DFT results

Dy3Co2Ga9 in No. 71 by DFT-r2SCAN -> incompressibility 98 GPa
AgCuZnSnTe4 in No. 82 by Boltzmann equation in r2SCAN (remark: without scattering by electrons) -> ratio of maximum to minimum directional lattice thermal conductivity at 300 K from the Boltzmann transport equation with the r2SCAN functional 1.20, lowest directional κL at 300 K (r2SCAN, phonon BTE) 3.04 W m-1 K-1, orientation-averaged phonon thermal conductivity at 300 K from r²SCAN Boltzmann transport calculations 3.45 W m-1 K-1
Sc3Ir2Cu in No. 65 by DFT-r2SCAN -> incompressibility 146 GPa
cobalt sulfarsenide (CoAsS) in No. 198 by PBEsol, with HSE06's band energies -> ambipolar electron-hole mobility 55 cm2/V·s
Mn4Ta2O9 in No. 165 by DFT-HSE06 (remark: without scattering by spins) -> 300 K lattice thermal conductivity (LTC) along a from the Peierls–Boltzmann equation using HSE06 3.58 W m-1 K-1, κph,b (300 K, HSE06 BTE) 3.58 W m-1 K-1, lattice thermal conductivity along the c axis at 300 K (BTE, HSE06) 4.23 W m-1 K-1, average lattice thermal conductivity without isotope scattering at 300 K from the Boltzmann transport equation using HSE06 3.80 W m-1 K-1, κL along the highest-κL direction (BTE, HSE06, 300 K) 4.23 W m-1 K-1
Cu2HgSiS4 in I-42m, temperature: 600, carriers: holes, doping: 19 by DFT-r2SCAN -> longitudinal modulus used as AMSET input 121 GPa
AgRuO4 in No. 88, (001) surface plane by DFT-r2SCAN -> γ_surf 0.3 J/m²
NaSbP2S6 in No. 4 by r2SCAN+rVV10 -> atomic volume 23 Å3/atom
Ca5CdO6 in C2/m by DFT-r2SCAN -> heat of formation -2.9 eV atom⁻¹
ordered HgSe0.25S0.75 in No. 215 by r2SCAN+rVV10 -> net magnetization 0.0 Bohr magnetons per atom
LaNb3O9 in No. 11 by Boltzmann equation in r2SCAN -> fraction of the phonon thermal conductivity carried by interband tunneling at 300 K (r2SCAN BTE) 27.60 %, lattice thermal conductivity anisotropy κ_max/κ_min at 300 K (r2SCAN) 1.65, lowest directional κL at 300 K (r2SCAN) 1.25 W m-1 K-1, mean relative phonon linewidth at 300 K (r2SCAN) 3.9 %, orientation-averaged phonon thermal conductivity at 300 K from r²SCAN Boltzmann transport calculations 1.62 W m-1 K-1
beta-LaSc3(BO3)4 in R32, temperature: 300 by DFT-HSE06 -> lattice thermal conductivity along the c axis at 300 K (BTE, HSE06) 3.58 W m-1 K-1; vs observed: LaSc3(BO3)4 (monoclinic, C2/c): thermal conductivity 3.2 W/(m K) (single crystal, 300 K, undoped)
Nb3B4 in No. 71 by r2SCAN, from the optical spectrum -> free-carrier plasma frequency ωp 5.84 eV
alpha-bismuth oxide, (11-1) surface plane by DFT-r2SCAN -> γ_surf 0.3 J/m²
indium sulfide (In2S3) in No. 167 by DFT-r2SCAN -> high-frequency dielectric constant ε∞ (r2SCAN) 7.81; vs observed: In2S3 (I41/amd): electronic permittivity 6.5
CaZnSi in P63/mmc by DFT-r2SCAN -> crystal density 3.47 g/cc, energy above the convex hull of competing phases 23 meV per atom, E_coh 3.25 eV atom⁻¹, total DOS at the Fermi energy 0.26 per eV per atom